DFT results

Al1 As2 B1 (P-4m2), keeping the AlBP$_2$ lattice / r2SCAN / calculated smallest direct gap 0.734 eV
Al3 Ga1 In2 P6 (C222) / SOGGA11-X / calculated smallest direct gap 4.207 eV
Sc2GaAl2N5 (R3m) / evGW@r²SCAN / calculated smallest direct gap 3.302 eV
Mg2 Pb2 S3 Se1 (Pmm2) / r²SCAN+SOC / calculated smallest direct gap 0.894 eV
Ag2B2TeS2Se (C2) / RS-DDH / calculated smallest direct gap 2.212 eV
At2 Br3 Cl3 Fr3 I1 (Cm) / AM05 / calculated smallest direct gap 1.906 eV
Ag1 F6 K1 Pb1 (P312) / BEEF-vdW / calculated smallest direct gap 1.166 eV
Ag2 Br4 Pb1 (C2/m) / DD-RSH-CAM / calculated smallest direct gap 4.703 eV